Calculated properties

According to optB88-vdW, Co replacing Ca in calcium tin oxide CaSnO₃ (R3̄) (1 in 8) (remark: doubtful: it includes the strain energy of another functional's geometry) has a substitution energy of 6.01 eV.

At the evGW@r2SCAN level, the nickel tin fluoride NiSnF₆ (R3̄) shows a theoretical widest DOS gap near the Fermi level E_F of 7.707 eV and a theoretical HOMO-LUMO gap of 7.707 eV.

At the HSE06 level, a neutral Sn vacancy (5-fold site) in Y₂Pd₄GaSn₃ intermetallic (P4̄m2) (30-atom cell) shows a near-Fermi-level density of states (DOS, window half-width ≈ 0.4 eV) of 0.431 states/eV per atom.

At the SOGGA11-X level, Bi substituting for Sb (site 1 of 2) in Zr2TiNi4Sb4 (I-42m) (1 in 12) shows a theoretical widest DOS gap near the Fermi level E_F of 1.789 eV and a theoretical HOMO-LUMO gap of 1.789 eV.

According to r2SCAN+rVV10, Se replacing O (site 2 of 3) in tin oxide Sn₅O₆ (P2₁/c) (1 in 24) has a substitution energy of 3.39 eV.

According to r2SCAN+D3(BJ)-ATM, a (100) slab of yttrium silver sulfide YAgS₂ (C2) (6.6 Å film) has an ionization potential of 5.99 eV.

At the r2SCAN+rVV10 level, Au replacing Bi (site 2 of 2) in GeBi₄Te₇ (P3̄m1) (1 in 12) shows an a-axis length of 4.351 angstrom, a unit-cell edge length c of 24.34 angstrom and a relative variation of the volume per atom of -1.220 %.

According to r2SCAN+rVV10, BaReF6 (R-3m) has a net spin moment of 0.38 μB/atom.

According to PBEsol, MoNiCu₂ intermetallic (P4mm) has a second-order elastic constant C13 of 167.0 GPa, a second-order elastic constant C33 of 264.2 GPa, a second-order elastic constant C44 of 130.9 GPa, a Poisson's ratio (Voigt–Reuss–Hill average) of 0.316, an aggregate compressional wave velocity V_P of 5.784 km s⁻¹ and a shear sound speed (polycrystalline) of 2.998 km s⁻¹.

At the PET-MAD-S 1.6 (machine-learned potential) level, the zirconium sulfide Zr₃S (Cmcm) shows a polycrystalline shear modulus in the Voigt-Reuss-Hill approximation of 51.01 GPa, an E_Hill of 132.8 GPa, a Poisson's ratio (Voigt–Reuss–Hill average) of 0.301, an aggregate compressional wave velocity V_P of 5.278 km s⁻¹, a shear sound speed (polycrystalline) of 2.814 km s⁻¹ and a θ_D from the mean sound velocity of 346.6 K.

At the HSE06 level, BaScAuS3 (P21/m) shows a formation enthalpy of -1.66 eV per atom.

According to BEEF-vdW, Hg replacing Zn (site 3 of 3) in CaZn₁₁ intermetallic (I4₁/amd) (1 in 22) has a near-Fermi-level density of states (DOS, window half-width ≈ 0.4 eV) of 0.206 states/eV per atom.